Calculated properties

## NH2/H-terminated Si(100)-(2×1) (one of each per dimer, all NH2 on the same side of the dimer row), reaction N-H* + Zr(NMe2)4 → N-Zr(NMe2)3* + HNMe2 (first ligand exchange), 1.18 nm² cell
HSE06-D3(BJ)//r2SCAN+rVV10 results
remark: not checked against measurements
initial-state adsorption energy ΔE_ads (negative if energetically favourable): -1.04 eV
E(separated products) − E(separated reactants): -0.72 eV
net energy change from isolated reactants to isolated products at the most favorable site examined: -0.91 eV
reaction energy from isolated reactants to adsorbed products (before desorption): -1.29 eV
desorption energy E_des of the gaseous product: 0.57 eV

## α-cristobalite SiO2(101) terminated by 4.9 non-geminal single silanol groups per nm², reaction O-H* + GaMe3 → O-GaMe2* + CH4 (first ligand exchange), 1.63 nm² cell
HSE06-D3(BJ)//r2SCAN+rVV10 results
remark: not checked against measurements
binding energy before reaction (negative if bound): -0.83 eV
energy of reaction between isolated reactants and isolated products: -1.44 eV
reaction energy for the lowest-energy site found, between separated reactants and separated products: -1.70 eV
reaction energy from separated reactants to adsorbed products, before desorption: -1.63 eV
E_des of the gaseous product: 0.19 eV